Computed values

PET-MAD-S 1.6 (machine-learned potential) gives Ga2YB3N6 in P3m1 a volume of 9.5 Å³/atom.
r2SCAN predicts that rock-salt NbC in Fm-3m (remark: without LO-TO splitting) has a highest Γ-point phonon frequency of 510 cm⁻¹. Experiment gives it a zone-centre TO phonon of 17 THz (zone-centre optical mode, TO and LO not distinguished).